Simulation summary

When C₃₂H₃₇BrO₅ [P1] is calculated with r2SCAN+rVV10, the VB1–VB2 splitting is 0.10 eV.
When La4Ir2Se [R-3m] is calculated with r2SCAN+rVV10 (remark: metallic, and in good metals electrons carry most of the heat), the B/G is 2.03, the speed of longitudinal sound waves is 3.03 km s⁻¹, the transverse acoustic velocity is 1.65 km s⁻¹, the average sound velocity is 1.85 km s⁻¹, the Debye temp. is 177 K and the κ_L,min is 0.37 W m-1 K-1.
We ran r2SCAN+rVV10 shifted to the HSE06 gap on Rb2UO2Se2 [C2/m] and found that its refractive index at 589 nm in a direction 20° from the a axis is 2.00, its principal index of refraction at λ = 589 nm with vibration direction 10° from c is 2.42 and its refractive index at 589 nm for light polarized along b is 2.84.
When MgMn4O8 [Pc] is calculated with r2SCAN+U, the mean Bader atomic volume of magnesium is 5.4 Å^3, the mean Bader atomic volume of manganese is 7.4 Å^3 and the mean Bader atomic volume of oxygen is 13.5 Å^3.
We ran r2SCAN+U shifted to the HSE06 gap on MnHfF₆ [Fm-3m] and found that its long-wavelength refractive index is 1.42, its clamped-ion dielectric permittivity ε(∞) is 2.02, its RI at 589 nm is 1.43, its Abbe value is 74, its direct absorption onset at α = 1 μm⁻¹ is 6.59 eV and its computed offset of the absorption onset above the band gap is 0.40 eV.
We ran r2SCAN+rVV10 on HgInAlSe₄ [I-4] and found that its hole effective mass m_h* in the (001) plane is 0.76 m_e and its m_h* (∥ c) is 0.82 m_e.
When CsNa₂CeBr₆ [R3] is calculated with r2SCAN+U, the spontaneous magnetization is 0.032 T.
When FeCoGa₂ [P4/mmm] is calculated with DFT-r2SCAN, the mean ε2 over 800–2500 nm (interband only, no Drude term) is 37.